First-principles data

Crystal; Symmetry; System; Theory; E_f [eV atom⁻¹]
tetragonal Cd3GaSb3; P42/ncm, #138; -; r2SCAN+rVV10; 0.02
monoclinic Rb2TeS2; C2/c, #15; -; r2SCAN; -0.96
monoclinic Mg4Ir4SiC; C2, #5; without spin polarization; r2SCAN; -0.42
rhombohedral NaEuTi2O6; R3, #146; -; r2SCAN; -3.11
cubic Y12Ni6In; Im-3, #204; -; r2SCAN; -0.34
hexagonal La2AgAl3; P6/mmm, #191; -; r2SCAN; -0.46
hexagonal Co7Ni; P-6m2, #187; -; r2SCAN; 0.01
tetragonal U2SbN2; I4/mmm, #139; -; r2SCAN; -1.49